DFT results

Cr23C6 [Fm-3m, No. 225], Mn-for-Cr substitution (3-fold site), 1-in-23 replacement by r²SCAN+rVV10 → substitution energy 0.07 eV
Pt6AuGa [P4/mmm, No. 123], Hg-for-Au substitution, 1-in-4 replacement by r2SCAN meta-GGA → substitution energy -0.12 eV